First-principles data

MoN (Pnma, #62), diffusion of interstitial helium
functional: r²SCAN
remark: not checked against measurements
diffusion barrier along [010] without ZPE correction: 0.99 eV
[010] migration barrier ΔE_mig including zero-point vibrational energy (ZPVE): 0.96 eV

Ni₂Si (Pnma, #62), diffusion of interstitial phosphorus, at rest P takes a site of Si and pushes that atom out
functional: PBEsol on rescaled r2SCAN geometries
remark: not checked against measurements; the lowest interstitial has a host atom off its site, which may take a high barrier to reach; in the undisturbed crystal it would dissolve less, bind to vacancies more strongly and perhaps move faster; the small cell strains the saddle, raising its energy; reaching this path from the most stable site may cost more
diffusion barrier along [010] without ZPE correction: 0.90 eV
Em along [010] (incl. r2SCAN ZPE): 0.88 eV